Calculated properties

a free-standing (001) film of 4 cation layers cut from non-polar orthorhombic (Pbcn) Hf0.5Zr0.5O2, indexed on a 5.0 × 5.7 × 5.2 Å cell, Hf and Zr in alternate planes, bare / r2SCAN on r2SCAN+rVV10 geometries (remark: not checked against measurements; it may have no barrier to the lower form; only metastable) / γ_surf (mean of both faces) 1.70 J/m^2 / relative energy with the bulk monoclinic (P21/c) phase set to zero 857.0 meV per cation / magnitude of the vacuum-level offset between the two faces 0.00 eV
a free-standing (100) film of 8 cation layers cut from tetragonal (P42/nmc) HfO2, indexed on a 3.6 × 3.6 × 5.2 Å cell, with 1 × (O replaced by 2 F) on each face per 37 Å² cell / PBEsol on r2SCAN+rVV10 geometries (remark: not checked against measurements; it may have no barrier to the lower form; only metastable) / γ_surf (mean of both faces, relative to the crystal and free HF and H2O at 0 K) 0.33 J/m^2 / magnitude of the vacuum-level offset between the two faces 0.00 eV
substrate-free GeO2 film (tetragonal rutile, P42/mnm) with (110) orientation and 4 layers of cations, 2×1 cell, with 4 HF taken up on each face per 36 Å² cell / one-shot HSE06 on r2SCAN+rVV10 orbitals and geometries (remark: not checked against measurements) / γ_surf (mean of both faces, relative to the crystal and free HF at 0 K) -0.67 J/m^2 / relative energy (bulk P42/mnm rutile plus free HF at 0 K taken as zero) -187.3 meV per cation / ΔE_ads per HF vs. the bare slab (exothermic if negative) -0.949 eV